DFT results

Calculations on La2PdPt3Al2 (space group P3m1, trigonal) with r²SCAN yield an ε2^inter(0.5 eV) of 77, an ε2^inter(0.75 eV) of 48, an ε2^inter(1 eV) of 32, an ε2^inter(1.25 eV) of 25, an ε2^inter(1.5 eV) of 14 and an ε2^inter(2 eV) of 9.8.
Calculations on Rh2CoAl (space group P4/mmm, tetragonal) with r²SCAN yield an avg. Im ε_inter for λ from 800 to 2500 nm of 30.